Computed values

crystal & symmetry & method & remark & result \\
\hline
BaSrGe2 & Pmc21 & r2SCAN meta-GGA & - & DOS at E$_F$ 0.24 per eV per atom \\
monoclinic BaMg$_3$Zn & P2$_1$/m, No. 11 & r2SCAN meta-GGA & elastically unstable & stiffness coefficient c$_{11}$ 42.3 GPa; stiffness coefficient c$_{12}$ 15.7 GPa; stiffness coefficient c$_{13}$ 17.8 GPa; stiffness coefficient c$_{22}$ 43.8 GPa; stiffness coefficient c$_{23}$ 27.5 GPa; stiffness coefficient c$_{33}$ 47.9 GPa \\